DFT results

| crystal | space group | case | functional | electronic DOS in a window of about ±0.2 eV centered on the Fermi energy [states/eV per atom] |
|---|---|---|---|---|
| Y5S6 | C2/m | (010) surface, 17.3 Å film | MS1 | 0.381 |
| monoclinic Ni₂TaTe₃ | P2₁/m | 2D sheet, 2 layers thick | rVV10 | 0.508 |